Computed values

Y4PoTe3 (space group Pm-3m, cubic) by GGA-PBEsol -> V/N 28.7 Å³/atom
Sc2MnRh3 (space group Cmmm) by HSE -> N(E) within ~0.2 eV of EF 0.245 states/eV per atom, spin polarization near the Fermi level -2.52 %, largest on-site spin moment 4.283 Bohr magnetons
TiRh8 (space group I4/mmm), (110) surface, 5.7 Å film by N12 -> work function 4.49 eV
ScAs3S6 (space group P21/m), Sb substituting for As (site 3 of 3), 1 in 12 by SCAN+rVV10 (remark: doubtful: it includes the strain energy of another functional's geometry) -> ΔE_sub -0.24 eV
In7P4As3 (space group Cm, monoclinic), neutral indium monovacancy (site 1 of 7), cell size N_atoms = 42 by r²SCAN -> mean radial displacement of the defect's first coordination shell (positive outward) -0.220 Å, maximum change in position of a host atom 0.399 Å
Al4PAs3 (space group Pmn21) by AM05 -> calculated largest energy gap near the Fermi level 1.286 eV, calculated HOMO-LUMO gap 1.286 eV
Hf3N (space group P6322) by r²SCAN -> formation enthalpy -1.05 eV per atom
GeCr2VSe6 (space group R3, rhombohedral), bismuth at the germanium position, 1/4 substitution by HISS (remark: doubtful: the cells may be in different spin or electronic states, so their differences needn't come from the stated change) -> M_tot per cell 35 Bohr magnetons, largest on-site spin moment 3.243 Bohr magnetons